DFT results

β-Ga2O3(010) fluorinated to 2.9 terminal F and 8.7 bridging F per nm², etch step *GaF3 + HCl(g) → *GaF3-Cl + H (on 1 O), where Cl is shared with Ga (HCl splitting its H-Cl bond), A_cell = 1.37 nm²
functional: RPBE//r2SCAN+rVV10
remark: not checked against measurements; other bonds change too; the product isn't quite the equation's; the surface is metastable, as it has a lower form
reverse barrier: 1.64 eV

dangling bond of Si3≡C• type near the SiO2 interface with both polar faces of 4H-SiC (model 3), 0.7 Å into the 4H-SiC from interface 2, the C face, (000-1), of 4H-SiC against SiO2, total charge +1, reaction: C-H → bare C + H in a nearby bond
functional: HSE06
remark: one path at one site in one model; the bonds that change differ from those named; the products have a lower arrangement; this method missed its lab check
reverse barrier: 0.78 eV
reaction energy (final less initial state): 2.39 eV

bare α-quartz SiO2(0001), closed by siloxane bridges, reaction Hf(NEtMe)4 → Hf(NEtMe)3* + NEtMe* (dissociative adsorption), in-plane supercell area 1.44 nm²
functional: RPBE//r2SCAN+rVV10
remark: r2SCAN+rVV10 missed its lab check on barriers; another bond may react more easily; may be largely strain
reverse barrier: 0.14 eV

Si(100)-2×1 with the dangling bond of every dimer atom saturated by one Cl, etch step (*Si)2(*SiCl)SiCl + ClF(g) → (*Si)2SiClF + *SiCl2 (ClF breaking the Si-Si dimer bond), A_cell = 1.18 nm²
functional: r2SCAN+rVV10
remark: this method missed its lab check on barriers; a lower path may exist; for an etchant aimed at that atom, though a free one may go elsewhere; the molecule's second half may instead land elsewhere or escape
reverse barrier: 4.19 eV

hydroxylated monoclinic HfO2(-111) with 2.3×10¹⁴ cm⁻² terminal and 2.3×10¹⁴ cm⁻² bridging OH groups, reaction O-H* + SiH2(NEt2)2 → O-SiH2(NEt2)* + HNEt2 (first ligand exchange), in-plane supercell area 1.31 nm²
functional: rev-vdW-DF2//r2SCAN+rVV10
remark: r2SCAN+rVV10 missed its lab check on barriers; a barrierless path may exist; a higher saddle may lie on the way; a lower path may exist; the by-product is still bonded; the reference surface relaxed to a lower form
reverse barrier (from the adsorbed products): 0.33 eV

Ta(110) at a terrace loading of 4.9 Cl/nm², etch step *TaO + *Cl → TaOCl(g) (the Ta is an adatom, and takes Cl from the terrace), 1.23 nm² slab cell
functional: rev-vdW-DF2//r2SCAN+rVV10
remark: not checked against measurements; a higher saddle may lie on the way; other bonds change too
reverse barrier (from the adsorbed products): 0.39 eV

hydroxylated anatase TiO2(001), with 4.7 terminal OH per nm², reaction O-Ti(OMe)3* + H2O → O-Ti(OH)(OMe)2* + MeOH (co-reactant's ligand exchange; following O-H* + Ti(OMe)4 → O-Ti(OMe)3* + MeOH; the grafted Ti is bonded to one O and one OH of the surface), 1.28 nm² cell
functional: RPBE//r2SCAN+rVV10
remark: r2SCAN+rVV10 missed its lab check on barriers; a higher saddle may lie on the way; the barrier may be largely the molecule's release from another site; the saddle covers only a later part of the step; the saddle covers only part of the step
reverse barrier (from the adsorbed products): 0.01 eV

dangling bond on Si back-bonded to one Ge, one O and one Si near the interface between SiO2 and Si0.5Ge0.5(001) strained to the Si lattice, 0.7 Å into the Si0.5Ge0.5 from interface 2, total charge 0, reaction: Si• + H2O → Si-OH + H
functional: HISS
remark: one path at one site in one model; the bonds that change differ from those named; the released atom ends up bonded, not free; only one step of a longer route, starting from an intermediate; not checked against measurements
reverse barrier: 0.88 eV

otherwise clean (10-10)-oriented GaN surface, reaction NH3(g) + CH3* → NH2* + CH4(g) (exchange with a surface group; the molecule's H atom bonds to the surface group's C atom, and the rest of the molecule stays on the surface) at a surface Ga atom, co-adsorbed H on an adjacent N, slab supercell with 1.32 nm² surface area per side
functional: ωB97M-V//r2SCAN+rVV10
remark: not checked against measurements; a higher saddle may lie on the way; the barrier may be largely the molecule's release from another site; the saddle covers only a later part of the step; the saddle covers only part of the step
reverse barrier (from the adsorbed products): 0.76 eV

O vacancy near the interface of Al-doped HfO2/SiO2 on Si(001), 0.2 Å into the amorphous HfO2 from interface 3, the second interface of SiO2 with HfO2, total charge +1, reaction: H in the O vacancy → the vacancy + H on a nearby anion
functional: HISS
remark: one path at one site in one model; an end point may not be fully relaxed; more than one step, with one saddle converged; the path dips below its end; the products have a lower arrangement; not checked against measurements
reverse barrier: 0.47 eV

near-interface Si dangling bond with two O and one Si back-bonds at SiO2 on Si(001) (model 2), 0.9 Å into the amorphous SiO2 from interface 1, total charge 0, reaction: Si-F + H2O → Si-OH + HF
functional: HISS
remark: one path at one site in one model; the products have a lower arrangement; not checked against measurements
reverse barrier: 1.06 eV
reaction energy (final less initial state): 0.41 eV

near-interface Si dangling bond with three C back-bonds at Al2O3/4H-SiC(0001), 0.8 Å into the 4H-SiC from interface 1, the Si face, (0001), of 4H-SiC against Al2O3, total charge 0, reaction: Si• + NH3 → Si-NH2 + H
functional: r²SCAN
remark: one path at one site in one model; an end point may not be fully relaxed; the climb out of an intermediate well exceeds this barrier; more than one step, with one saddle converged; not checked against measurements
reverse barrier: 1.18 eV

As3≡Ga• dangling bond near the HfO2/GaAs(110) interface, 1.0 Å into the GaAs from interface 2, the lower (110) face of GaAs against HfO2, total charge 0, reaction: Ga• + H2O → Ga-OH + H
functional: RPBE
remark: one path at one site in one model; the released atom ends up bonded, not free; not checked against measurements
reverse barrier: 0.57 eV

H/Ge(001)-(2×1), H-covered everywhere but the reaction site, reaction SiH2Cl* + H* → SiH2* + HCl(g) (elimination from an adsorbed fragment; the group's Cl leaves with the other site's H) at the two atoms of one dimer (Ge-SiH2Cl and Ge-H), in-plane supercell area 2.56 nm²
functional: ωB97M-V//r2SCAN+rVV10
remark: not checked against measurements; a lower path may exist; the path's product lies well above the lowest
reverse barrier (from the adsorbed products): 0.34 eV

Si3N4 (amorphous, surface NH2: 4.3 nm⁻², surface NH: 4.3 nm⁻²), etch step (*N)3Si(NH2) + HF(g) → (*N)2SiF(NH2) + *NH (HF breaking the Si-N back bond), Si center with Si-N distances of 1.73, 1.73, 1.79 and 1.79 Å before reaction, 1.79 Å bond cleaved, 1.16 nm² simulation cell
functional: r2SCAN+rVV10
remark: this method missed its lab check on barriers; a higher saddle may lie on the way; its edge-sharing tetrahedra may be unusually reactive; one patch of a glass that a learned potential made; one site of one small amorphous model; the product has a lower form; the surface is metastable, as it has a lower form
reverse barrier: 1.70 eV

Ti(0001) at a terrace loading of 3.4 I/nm², etch step *TiI2 + *I → TiI3(g) (the Ti is an adatom, and takes I from the terrace), 1.19 nm² slab cell
functional: rev-vdW-DF2//r2SCAN+rVV10
remark: not checked against measurements; its electronic state is in doubt; r2SCAN+rVV10's magnetism here may be an artefact; the product is barely a minimum; the saddle may be that of another motion
reverse barrier (from the adsorbed products): 0.01 eV

regular Si-O bond near the interface of SiO2 on relaxed Si0.25Ge0.75(001), 0.4 Å into the Si0.25Ge0.75 from interface 1, total charge 0, reaction: Si-O + H2 → Si-H + H-O
functional: HSE06
remark: one path at one site in one model; the products have a lower arrangement; not checked against measurements
reverse barrier: 0.89 eV
reaction energy (final less initial state): 1.26 eV

4H-SiC(0001), with one H on each top Si atom, etch step (*C)Si(OH)3 + H2O(g) → *CH + Si(OH)4(g) (H2O breaking the last Si-C back bond; once the site has reacted with 2 H2O), 0.98 nm² cell
functional: rev-vdW-DF2//r2SCAN+rVV10
remark: r2SCAN+rVV10 missed its lab check on barriers; may include the relief of strain in an etched pit; on the hexagonally stacked one of this polytype's two terraces
reverse barrier (from the adsorbed products): 4.21 eV